DFT results

When AlCl adsorbed on Al/Rh-terminated RhAl(110) precovered with 5.9 Cl per nm² (1.01 nm² cell) is calculated with r2SCAN+rVV10//rev-vdW-DF2 (remark: the same calculation in rev-vdW-DF2 missed its lab check on clean surfaces; an adsorbed state may be short-lived), the surface binding energy of the adsorbate, Eb (negative if bound) is -2.82 eV and the adsorption energy difference from the bare surface (positive if weaker) is 0.74 eV.
We ran r2SCAN-D4/SMD//B3LYP-D4 on silicon nitride Si-N scission by OH⁻ with N(CH3)4⁺ (aqueous, cluster model Si(OH)2F-NHSiH3) (3 extra explicit H2O, [preassociated etchant] = 1 M, associative mechanism) (remark: this method missed its lab check; in ωB97M-V/SMD it lies below a neighboring minimum, so is no barrier from that side) and found that its TS3 free energy referenced to the free reactants (H transfer, 25 °C) is -7.3 kJ mol⁻¹.
When a Ge dangling bond (backed by two Si and one Ge) near the interface of SiO2 on relaxed Si0.25Ge0.75(001) (0.9 Å into the Si0.25Ge0.75 from interface 1, total charge 0, reaction: Ge-H + H2O → Ge-OH + H2) is calculated with r2SCAN+rVV10 (remark: one path at one site in one model; an end point may not be fully relaxed; the reactants have a lower arrangement; not checked against measurements), the IS energy vs. isolated neutral passivated site + H2O(g) is -0.38 eV.
We ran PBEsol on the band of the bend of SiH bonded to three Si (4 modes per cell) beside the reacting site before the step SiH2Cl2(g) → SiH2Cl* + Cl* (at two bonded surface atoms (bare Ge and bare Ge)) on otherwise H-covered Si(110) (1.3 nm² cell) and found that its harmonic vibrational frequency (intensity-weighted average) is 590 cm⁻¹.
We ran LAK with a full core hole on r2SCAN geometries on an O atom (of a hydroxyl; neighbours In at 2.14 Å (which has 5 O), In at 2.25 Å (5 O); H at 0.979 Å; 0.98 Å from the defect) at interstitial H (charge +1; as a hydroxyl; nearest metals In at 2.6 Å, In at 2.6 Å, In at 2.6 Å, Zn at 2.7 Å and Zn at 3.0 Å) in amorphous InGaZnO4 quenched at 3 K/ps (convolved with a 1 eV broadening function, energies calibrated on the observed peak of ZnO) (remark: not checked against measurements; a learned potential made the glass) and found that its O K-edge absorption cross section at the 1st of 3 peaks is 0.70 Mb, its O K-edge XAS intensity at the top of peak 2 of 3 (as a cross section) is 1.08 Mb and its O K-edge absorption cross section at the 3rd of 3 peaks is 1.09 Mb.
We ran HISS on Ti on Hf's site next to interstitial N in monoclinic HfO2 (P21/c) (net spin 1 μB at charge +2 and 0 μB at charge +1) (remark: a lower electronic state was found; such values missed their lab check) and found that its classical (Franck-Condon) emission energy for radiative electron capture at charge +2 is 1.61 eV and its vertical defect-to-conduction-band transition energy, initial charge +1 is 6.08 eV.
We ran harmonic transition-state theory on rev-vdW-DF2 on the reaction CH3OH* → CH3O* + H* on Ru(0001) precovered with 2.5 acac per nm² (1.59 nm² cell, acac: acetylacetonate) (remark: this method missed its lab check on clean surfaces' barriers) and found that its log10(k1/s⁻¹), forward step, T = 200 °C is 9.4, its log10(k1/s⁻¹), forward step, T = 300 °C is 10.1, its log10(k1/s⁻¹), forward step, T = 400 °C is 10.7 and its log10 of the reverse rate constant in s⁻¹ at 300 °C, per site at unit coverages is 5.0.
When the gas-phase reaction Co(Me-amd)2 → Co(Me-amd) + Me-amd (Me-amd: N,N'-dimethylacetamidinate) is calculated with a collision-limit estimate on ωB97M-V//PBE0-D3(BJ) with Lindemann falloff (remark: not checked against measurements; a ground state's spin is unsure), the log10(k_max / s⁻¹) at 300 °C in 100 Pa N2, with k_max an upper bound on the rate constant is -16.0.